According to HSE06 hybrid DFT, ScS (P6_3/mmc) has a density of states within about 0.4 eV of the Fermi energy of 0.424 states/eV per atom. At the optPBE-vdW level, LuSnO2 (C2/m) shows a density of states within about 0.4 eV of the Fermi energy of 0.137 states/eV per atom. At the HSE06 hybrid DFT level, LiCa3Ru2Ga6 (R3m) shows a density of states within about 0.4 eV of the Fermi energy of 0.442 states/eV per atom and a Ca2RuGa3–Li2RuGa3 mixing energy (R-3m endmembers as reference) of 13.23 meV atom⁻¹. According to r2SCAN+rVV10, Au2AgZn (P4/mmm) has a density of states within about 0.4 eV of the Fermi energy of 0.266 states/eV per atom. According to HSE06 hybrid DFT, Hg2PdCu3 (P-3m1) has a density of states within about 0.4 eV of the Fermi energy of 0.258 states/eV per atom, a highest Γ-point phonon frequency of the simulation cell of 168.1 cm⁻¹ and a PdCu–HgCu mixing energy (Pm-3m endmembers as reference) of -45.68 meV atom⁻¹. According to DFT-LDA, In5AlN3P3 (P3m1) (+5.4% shear strain between [0001] and [1-100]) has a density of states within about 0.4 eV of the Fermi energy of 0.067 states/eV per atom, a strain energy E_s of 5.271 meV atom⁻¹ and a τ_shear of 1.656 GPa. At the HSE12+SOC level, Ti6HfNb2In3 (Cmmm) (+2.4% biaxial strain in the (001) plane, other dimensions held) shows a density of states within about 0.4 eV of the Fermi energy of 0.615 states/eV per atom, a strain energy E_s of 18.27 meV atom⁻¹ and an avg. in-plane stress (+ = tension) of 6.226 GPa. At the r2SCAN meta-GGA level, GaAlIn2As4 (P2/m) shows a density of states within about 0.4 eV of the Fermi energy of 0.340 states/eV per atom and a highest Γ-point phonon frequency of the simulation cell of 267.6 cm⁻¹.